Crystal  Symmetry  Case  Functional  Remark  Hole eff. mass (directional harmonic avg.) [m_e]
Li$_{2}$BeSiTe$_{4}$  P1  +4.5% biaxial strain in (001), no Poisson relaxation  PBEsol+D3  doubtful  0.681